Simulation summary

NbSb3(PO4)6 [R3]; r²SCAN; elastic stiffness C11: 99.7 GPa; elastic stiffness C12: 41.2 GPa; elastic stiffness C13: 48.3 GPa; elastic stiffness C33: 87.5 GPa; elastic stiffness C44: 45.2 GPa; elastic stiffness C14: -14.4 GPa
LuIrSi [Pnma]; HSE06 with spin–orbit coupling; intrinsic Seebeck coefficient along the c axis at 300 K: 11 μV K⁻¹; intrinsic Seebeck coefficient along the c axis at 600 K: 27 μV K⁻¹; intrinsic Seebeck coefficient along the c axis at 900 K: 40 μV K⁻¹
KErS2 [R-3m], electron carriers; HSE; peak thermoelectric power factor per relaxation time at 300 K: 12 ×10¹⁰ W/(m K² s); peak thermoelectric power factor per relaxation time at 600 K: 34 ×10¹⁰ W/(m K² s); peak thermoelectric power factor per relaxation time at 900 K: 62 ×10¹⁰ W/(m K² s)
leiteite ZnAs2O4; r2SCAN+rVV10 and r2SCAN; ⟨ħω_LO⟩: 56 meV
gamma-B, at a temperature of 600 K; r²SCAN; cubic-to-harmonic force ratio in percent at classical thermal displacements: 18; percentage of the inverse lifetime of heat-carrying phonons due to four-phonon collisions: 14; 100 × κC/(κP + κC): 7
YSi3N5 [P2_12_12_1]; r²SCAN (remark: signs depend on the cell's orientation); ionic Pockels tensor component r63^ion: -0.51 pm/V; ionic Pockels tensor component r52^ion: -0.05 pm/V; ionic Pockels tensor component r41^ion: -0.12 pm/V
SrRh2B2 [Fddd]; r2SCAN with spin–orbit coupling (remark: The undoped crystal's own electrons and holes change the coefficient by 10 μV/K or more up to 10²¹ per cm³ at 300 K, up to 10²¹ at 600 K and up to 10²¹ at 900 K, and the second set's often at heavier doping and lower temperature too. Those values hang on the overlap, and on giving electrons and holes the same relaxation time. r2SCAN can close a real gap. HSE06 gives these bands no gap); undoped conductivity σ along lattice vector c divided by scattering time τ at 300 K: 52 ×10¹⁸ per Ω m s; undoped conductivity σ along lattice vector c divided by scattering time τ at 600 K: 61 ×10¹⁸ per Ω m s; undoped conductivity σ along lattice vector c divided by scattering time τ at 900 K: 74 ×10¹⁸ per Ω m s
Ca3Al2As4 [C2/c]; r²SCAN; high-frequency dielectric constant: 8.44; ε_ion: 9.24; n: 2.91; birefringence: 0.149; sub-gap reflectivity R: 0.238; electronic polarizability: 37.0 Å³ per formula unit
LiZnPO4 [Pna21]; r²SCAN; mass-specific isochoric heat capacity at 298 K: 0.693 J g⁻¹ K⁻¹
SrAu2SnSe4 [I222]; r2SCAN with spin–orbit coupling (remark: The undoped crystal's own electrons and holes change the coefficient by 10 μV/K or more up to 10¹⁸ per cm³ at 900 K, and the second set's often at heavier doping and lower temperature too. Those values hang on the gap, and on giving electrons and holes the same relaxation time. r2SCAN usually makes a gap too narrow. HSE06 gives these bands a gap of 1.28 eV); undoped thermopower at 600 K with ∇T along a: -580 μV K⁻¹; undoped thermopower at 900 K with ∇T along a: -289 μV K⁻¹; intrinsic Seebeck coefficient along the b axis at 600 K: 38 μV K⁻¹; intrinsic Seebeck coefficient along the b axis at 900 K: 153 μV K⁻¹; intrinsic Seebeck coefficient along the c axis at 600 K: 382 μV K⁻¹; intrinsic Seebeck coefficient along the c axis at 900 K: 341 μV K⁻¹
K2TiF6 [P-3m1], electron carriers; HSE06 with spin–orbit coupling (remark: The electrons are so heavy that they may hop rather than move in bands, which the calculation assumes); absolute Seebeck coefficient S(T = 900 K) at doping level N = 1e+18 cm⁻³: -922 μV K⁻¹; absolute Seebeck coefficient S(T = 900 K) at doping level N = 1e+19 cm⁻³: -723 μV K⁻¹; absolute Seebeck coefficient S(T = 900 K) at doping level N = 1e+20 cm⁻³: -525 μV K⁻¹; absolute Seebeck coefficient S(T = 900 K) at doping level N = 1e+21 cm⁻³: -325 μV K⁻¹
SrSnTe2 [R-3m], at a temperature of 300 K; r2SCAN+rVV10; lattice thermal conductivity (κl) along [100]: 1.6 W/mK; κph ∥ b: 1.6 W/mK; c-axis phonon thermal conductivity kph: 1.9 W/mK
Bi2TiO5 [Cmc2_1]; r²SCAN; elastic stiffness C44: 35.3 GPa; elastic stiffness C55: 36.3 GPa; elastic stiffness C66: 58.2 GPa
Sb2S3 [C2/m]; r2SCAN+rVV10 and r2SCAN; ⟨ħω_LO⟩: 25 meV
ReTe2 [P-1]; r2SCAN and r2SCAN+rVV10; frequency of the highest polar LO mode: 251 cm^-1
Cu(IO3)(OH) [Pnma], at 300 K; r2SCAN+rVV10; median heat-carrier speed in the least thermally conductive direction: 1.3 km/s; median τph (heat carriers, lowest-κ direction): 13 ps